We ran LDA on AuB3 (space group P-6m2) and found that its V/N is 9.1 Å^3/atom.